According to PBEsol, the band of the bend of OH bonded to Si (the higher in wavenumber of 2 such; one mode per cell) at the reacting site after the step Ge-O-H* + Hf(NMe2)4 → Ge-O-Hf(NMe2)3* + HNMe2 (earlier: GeCl4 binds at O-H and loses Cl as HCl, then H2O replaces the grafted group's Cl with OH, releasing HCl (three times)) on α-cristobalite SiO2(101) with 4.9 single silanols per nm² (1.6 nm² cell) (remark: not checked against measurements; the product may have lower forms) has an infrared intensity I_⊥ (per cell, field perpendicular to the surface plane) of 160 km/mol. According to rev-vdW-DF2, the band of the Si-H stretch of SiH2 bonded to Cl and Ge (the higher in wavenumber of 2 such; one mode per cell) at the reacting site after the step SiH2Cl2(g) → SiH2Cl* + Cl* (at two bonded surface atoms (bare Si and bare Ge)) on otherwise hydrogen-covered silicon (110) face (A_cell = 1.3 nm²) (remark: not checked against measurements; the product may have lower forms) has an infrared intensity I_⊥ (per cell, field perpendicular to the surface plane) of 0.5 km/mol. According to rev-vdW-DF2, the band of the C-C stretch of CH3 bonded to C (mixed with the N-C stretch of CH3 bonded to N; one mode per cell) at the reacting site after the step N-Hf(NH2)(NEtMe)2* + NH3 → N-Hf(NH2)2(NEtMe)* + HNEtMe (earlier: Hf(NEtMe)4 binds at N-H and loses NEtMe as HNEtMe, then NH3 replaces the grafted group's NEtMe with NH2, releasing HNEtMe) on (0001) surface of β-Si3N4 bearing 6.0 NH2 and 6.0 NH per square nanometer (A_cell = 1.5 nm²) (remark: not checked against measurements; the product may have lower forms) has an infrared intensity I_⊥ (per cell, field perpendicular to the surface plane) of 8.5 km/mol.